Calculated properties

At the DFT-HSE06 level, CdMg$_{2}$CaTe$_{4}$ (space group I4/mmm) shows a conduction-band effective mass of 0.21 mₑ.

According to DFT-r2SCAN, Na3Li2RuO4 (space group C2) has a conduction-band effective mass of 3.35 mₑ.